{"compound": "Si–O bond cleavage in the silicon oxynitride cluster model Si(NH2)2(OH)-OSiH3 by H3PO4 together with H3O⁺ in aqueous solution", "system": "3 further explicit waters, etchant at 1 mol/L, its parts already together, associative path", "method": "B3LYP-D4/C-PCM", "remark": "this method missed its lab check; probably overstates the barrier, as another protonated group would leave first", "rise in G at 25 °C evaluated between the same two points as the ωB97M-V barrier [kJ/mol]": 59.0}
{"compound": "ferroelectric orthorhombic HfO2", "system": "magnesium–tantalum defect pair (Mg(Hf)–Ta(Hf)), in its lowest form at each charge", "method": "DFT (r2SCAN)", "remark": "not checked against measurements", "lowest principal value of the force dipole tensor at defect charge q = -1, Fermi level at the top of the valence band (positive when it dilates the crystal) [eV]": -4.2, "middle principal elastic dipole moment at charge -1, Fermi level at VBM (sign convention: positive expands the crystal) [eV]": -2.2, "elastic dipole tensor, max. principal value (q = -1, EF at VBM, > 0 for expansion) [eV]": -0.5}
{"compound": "the reaction Ni(CH2CHCH2)(Cp)* → Ni(cyclo[CCHCHCHCH])(CH2CHCH2)* + H* on Al/Ni-terminated NiAl(110) precovered with 0.6 Ni(Cp) per nm²", "system": "1.64 nm² cell", "method": "rev-vdW-DF2", "remark": "this method missed its lab check on clean surfaces' barriers; an adsorbate's ring lies on the surface, and has nearly left its metal; DFT didn't follow the whole path", "transition-state energy relative to the separately adsorbed products [eV]": 1.52}
{"compound": "diamond cubic Si", "space_group": "Fd-3m", "system": "carbon–indium defect pair (C(Si)–In(Si)), charge 0, spin 1/2, about Cs symmetry, nucleus: In with 1 C at 2.31 Å and 3 Si at 2.56 to 2.61 Å, part of the defect, 2.61 Å from the atom with the most spin", "method": "r2SCAN on HSE06 geometries", "remark": "the cell is far too small for this state", "Voronoi spin population of the atom [electrons]": 0.045}
{"compound": "wurtzite ZnO", "system": "oxygen-site phosphorus, net spin 1 μB at charge 0 and 0 μB at charge -1", "method": "hybrid DFT (HSE06)", "remark": "such energies were too low in their lab check", "vertical photoluminescence energy for electron capture at charge 0 [eV]": 0.12, "vertical optical ionization energy, electron to the conduction band, initial charge state -1 [eV]": 1.37, "vertical emission energy for recombination of a valence band hole with the defect in charge state -1 [eV]": 1.17, "vertical valence-band-to-defect transition energy, initial charge 0 [eV]": 2.43}
{"compound": "In2O3 with an amorphous structure", "system": "O atom (bonded to 4 In at 2.09 to 2.27 Å) (the higher in coupling of 2 such), defect-free, quenched sample 7", "method": "HSE06 on r2SCAN geometries", "remark": "such values missed their lab check; a learned potential made the glass", "C_Q (e²qQ/h) of ¹⁷O [MHz]": 4.55}
{"compound": "Ru(0001) + 1/4 ML O (hcp hollows, 2×2)", "system": "band of the C-H stretch of CH3 bonded to N (the 4th highest in wavenumber of 4 such; one mode per cell) at the reacting site after the step Hf(NMe2)4 → Hf(NMe2)3* + NMe2*, 1.0 nm² cell", "method": "r2SCAN+rVV10", "remark": "not checked against measurements; the product may have lower forms", "infrared band strength per cell for out-of-plane polarisation [km/mol]": 2.5}
{"compound": "polar orthorhombic HfO2 (space group 29) with cation-site Er at 6.25% and compensating O vacancies on 1.56% of the O sublattice", "system": "(001) film at 0% biaxial strain, one quasi-random Hf30Er2O63 cell", "method": "DFT (PBEsol)", "remark": "not checked against measurements; 4f levels left out", "theoretical band gap (counting any defect levels) [eV]": 3.41}
{"compound": "a-InGaZnO (In:Ga:Zn = 1:1:4)", "system": "In atom (bonded to 6 O; 3.77 Å from the defect) at an O vacancy holding one H (charge -1; as H on metal; the missing O was bonded to 1 In and 3 Zn; nearest metals Zn at 1.7 Å, Zn at 1.9 Å, Zn at 2.0 Å, In at 2.4 Å and Zn at 3.6 Å)", "method": "HSE06 on r2SCAN geometries", "remark": "such values missed their lab check, which had only other elements; a learned potential made the glass; it may ionize in a larger cell; metals trap two of the electrons, and in HSE06 such forms are almost never as stable as charge +1; includes a lasting rearrangement of the glass", "C_Q(¹¹⁵In) [MHz]": 261}
{"compound": "monoclinic (P21/c) HfO2 with Al on 12.5% of the cation sites, Si on 6.25% of the cation sites and compensating vacancies on 3.12% of the O sites", "system": "stress-free, one quasi-random Hf26Al4Si2O62 cell", "method": "DFT (PBEsol)", "remark": "not checked against measurements", "energy relative to the polar orthorhombic Pca2_1 phase [meV per formula unit]": -83.4}
{"compound": "rutile TiO2", "system": "titanium-site zinc, charge -1, spin 1/2, about Cs symmetry, nucleus: Zn with 6 O at 2.05 to 2.11 Å, part of the defect, 2.11 Å from the atom with the most spin", "method": "hybrid DFT (HSE06)", "remark": "this charge is never the stable one; the isotropic part lacks core polarization", "smallest-magnitude principal value of the ⁶⁷Zn hyperfine tensor [MHz]": -9.38, "zinc-67 hyperfine interaction along the principal axis of intermediate coupling strength [MHz]": -9.48, "⁶⁷Zn principal hyperfine coupling constant (largest in magnitude) [MHz]": -11.1}
{"compound": "surface reaction CH3CH2OH(ads) → CH2CH2OH(ads) + H(ads) on Ir(111) precovered with 1.9 ethylcyclopentadienyl groups per nm²", "system": "1.61 nm² cell", "method": "r2SCAN+rVV10//rev-vdW-DF2", "remark": "not checked against measurements", "reaction energy with each species adsorbed separately [eV]": -0.16}
{"compound": "dissociation of adsorbed cyclo[C(CH3)(SiCl3)CHCHCHCH] into adsorbed cyclo[C(CH3)(SiCl2)CHCHCHCH] and adsorbed Cl on the Si-terminated ZrSi2(021) slab (axis convention c < a < b)", "method": "rev-vdW-DF2", "breaking Si-Cl bond distance at the TS [Å]": 2.72, "absolute value of the transition-state imaginary frequency, frozen slab [1/cm]": 138, "net charge on the adsorbate at the saddle point (Bader partitioning) [e]": -1.78, "change in forward activation energy on including zero-point energy [eV]": -0.05}
{"compound": "perovskite CaTiO3:Na,Ta (2 Na_Ca + 2 Ta_Ti per 8 f.u.)", "system": "one quasi-random cell, stress-free, space group P1, pseudocubic axes a ≤ b ≤ c", "method": "r2SCAN+rVV10", "remark": "not checked against measurements", "a-axis lattice constant [Å]": 3.824, "length of lattice vector b [Å]": 3.825, "c-axis lattice constant [Å]": 3.841, "Vf.u. [Å3]": 56.17}
{"compound": "amorphous InGaZnO4 (cooled at 3 K/ps)", "system": "Ga atom (bonded to 4 O; 2.42 Å from the defect) at interstitial H (charge -1; as a hydroxyl; nearest metals Ga at 2.4 Å, Ga at 2.4 Å, Zn at 2.6 Å, Ga at 3.2 Å and Ga at 3.3 Å)", "method": "LAK on r2SCAN geometries", "remark": "such values missed their lab check; a learned potential made the glass; it may ionize in a larger cell; metals trap two of the electrons, and in HSE06 such forms are almost never as stable as charge +1; the sign means little, as η is near 1", "⁷¹Ga quadrupolar coupling constant C_Q [MHz]": 15.9}
{"compound": "wz-BeO with a cation-site Mg concentration of 4.17%", "system": "stress-free, one quasi-random Be46Mg2O48 cell", "method": "HSE06 on r2SCAN+rVV10 geometries", "remark": "this method missed its lab check", "theoretical band gap (counting any defect levels) [eV]": 9.21}
{"compound": "rutile SnO2", "space_group": "P4_2/mnm", "system": "indium–indium defect pair (In(Sn)–In(Sn)), charge 0, spin 1, about Cs symmetry, nucleus: Sn with 6 O at 2.01 to 2.13 Å, 2.13 Å from the atom with the most spin", "method": "r2SCAN on HSE06 geometries", "remark": "the isotropic part lacks core polarization", "Fermi contact term of the ¹¹⁹Sn hyperfine interaction [MHz]": 79.9, "anisotropic ¹¹⁹Sn hyperfine coupling constant b (A∥ = a + 2b) [MHz]": 3.15}
{"compound": "interstitial hydrogen near the interface between GeO2 and Ge(110)", "system": "1.3 Å into the amorphous GeO2 from interface 2, bonded to 1 O at charge +1, bonded to 1 O at charge -1", "method": "HISS", "remark": "one site in one model; its rebonding leaves an atom further out short of a bond; the H stays a proton, with its electrons on the stack's own atoms; its depth differs with its charge; the same calculation in HSE06 missed its lab check", "U_eff = E(q+1) + E(q−1) − 2E(q) at q = 0 [eV]": -0.32}
{"compound": "layered hexagonal (held flat) GaN with Li on 12.5% of the cation sites and P on 12.5% of the cation sites", "system": "stress-free, one quasi-random Ga36Li6P6N48 cell", "method": "r2SCAN+rVV10", "cell volume divided by the number of cation sites [Å3]": 21.37, "c/a": 1.409}
{"compound": "beta-Si3N4", "space_group": "P6_3/m", "system": "silicon-site iridium, charge -2, spin 1/2, about C1 symmetry, nucleus: Si with 4 N at 1.63 to 1.77 Å, 3.04 Å from the atom with the most spin", "method": "DD-PBE0 on HSE06 geometries", "remark": "the ground state is unsure", "Voronoi spin population of the atom [electrons]": 0.003}
{"compound": "planar-constrained hexagonal h-AlN with 16.7% of the cations replaced by Zn and 16.7% by Si", "system": "clamped to the wurtzite phase's (0001) plane at +1% biaxial strain, one quasi-random Al32Zn8Si8N48 cell", "method": "r2SCAN+rVV10", "mean atomic charge of Al from Bader analysis [e]": 2.52, "mean atomic charge of Zn from Bader analysis [e]": 1.14, "mean atomic charge of Si from Bader analysis [e]": 3.16, "mean atomic charge of N from Bader analysis [e]": -2.40}
{"compound": "cubic Y2O3", "space_group": "Ia-3", "system": "yttrium-site titanium, on the Y site with 6 O neighbours at a mean 2.28 Å, net spin 1 μB at charge +2 and 0 μB at charge +1, in a metastable form at charge +1", "method": "HISS", "remark": "such values missed their lab check", "vertical photoluminescence energy for electron capture at charge +2 [eV]": 3.98}
{"compound": "CoSi2", "space_group": "Fm-3m", "system": "fluorine in an interstitial position, having pushed one Co off its site", "method": "DFT (PBEsol)", "remark": "not checked against measurements", "defect formation energy relative to the lowest-energy F site at the Co-rich limit where a native defect becomes spontaneous [eV]": 0.00, "defect formation energy relative to the lowest-energy F site at the Si-rich limit where a native defect becomes spontaneous [eV]": 0.68, "E_f − E_f,min for F sites at mid-range chemical potentials [eV]": 0.25}
{"compound": "one Br atom on free-standing graphene with a divacancy whose 4 rim atoms are replaced by N", "system": "where it lands", "method": "rev-vdW-DF2 on r2SCAN+rVV10 geometries", "total spin magnetic moment [μ_B]": 1}
{"compound": "In on Zr's site in amorphous Zr41Si11N48", "system": "mean over sites", "method": "RPBE on r2SCAN geometries", "remark": "not checked against measurements; a learned potential made the glass", "E_sub with μ_In and μ_Zr set to the bulk elements [eV]": 4.06}
{"compound": "planar-constrained hexagonal h-AlN with 12.5% of the cations replaced by Ga and 12.5% by Gd", "system": "stress-free, one quasi-random Al36Ga6Gd6N48 cell", "method": "r2SCAN+rVV10", "remark": "not checked against measurements", "a-axis lattice constant [Å]": 3.389, "c-axis lattice parameter [Å]": 4.371}
{"compound": "diamond-cubic Ge", "space_group": "Fd-3m", "system": "Sr on Ge's site", "method": "G₀W₀@r2SCAN + r2SCAN relaxation energies", "remark": "an unsure finite-size correction; not converged with the cell's size; spin-orbit coupling matters here, and is left out; a charge may not be stable; not checked against measurements", "(0/1−) acceptor level above the valence band [eV]": 0.33, "(1−/2−) double acceptor level above the valence band [eV]": 0.43}
{"compound": "wurtzite AlN", "space_group": "P63mc", "system": "Zr on Al's site next to interstitial H, charge -1, spin 1/2, about Cs symmetry, nucleus: Zr with 1 H at 1.85 Å and 5 N at 2.09 to 2.81 Å, part of the defect and with the most spin", "method": "r2SCAN on HSE06 geometries", "remark": "hardly checked against measurements for such a metal; the orbital term is left out, and may be large; the isotropic part lacks core polarization; in a test radical the isotropic part was over 25% off the all-electron value", "⁹¹Zr dipolar hyperfine term T (A∥ = a_iso + 2T) [MHz]": -12.5}
{"compound": "an O vacancy with 2 N in place of 2 O beside it near the interface of amorphous Al2O3 on β-Ga2O3(-201)", "system": "1.1 Å into the β-Ga2O3 from interface 1", "method": "hybrid DFT (HSE06)", "remark": "one site in one model; shallow levels aren't counted; involves a charge at which two N have bonded as N2 or its anion; the defect moves or rebonds away from this site; includes a wider rearrangement of the stack; a broken-symmetry spin state", "lowest-formation-energy charge state, EF at VBM of β-Ga2O3 [e]": 6, "stable defect charge with Fermi energy at the conduction band bottom of β-Ga2O3 [e]": -2}
{"compound": "wurtzite GaN", "space_group": "P6_3mc", "system": "cadmium–gallium defect pair (Cd(Ga)–Ga(i)), charge +1, spin 1/2, about Cs symmetry, nucleus: Ga with 3 N at 1.93 to 2.02 Å, 1 Cd at 2.43 Å and 5 Ga at 2.46 to 2.60 Å, part of the defect and with the most spin", "method": "r2SCAN on HSE06 geometries", "remark": "this charge is never the stable one", "CQ(⁶⁹Ga) [MHz]": -20.5, "Voronoi spin population of the atom [electrons]": 0.313}
{"compound": "the second transition state in the aqueous cleavage of the Zr-N bond of ZrF3-NH2 (a cluster model of the oxidised surface of a nitride of Zr) by HF2⁻", "system": "3 further explicit waters, etchant at 1 mol/L, a path on which the metal first binds the new group; at this point: Zr-F forms", "method": "ωB97M-V/SMD//B3LYP-D4", "Zr-N Wiberg bond order (bond to the leaving group)": 0.34, "IAO charge on the central Zr atom [e]": 1.89, "q_IAO(leaving N) [e]": -0.80, "forming-bond Zr–F Wiberg index": 0.08}
{"compound": "bond-breaking step AlH(CH3)2Cl* → AlH(CH3)Cl* + CH3* on η2-CuAl(001) (b < c < a) terminated in Al/Cu", "method": "rev-vdW-DF2", "remark": "this method puts whole depositions too far uphill", "reaction energy with each species adsorbed separately [eV]": -0.38}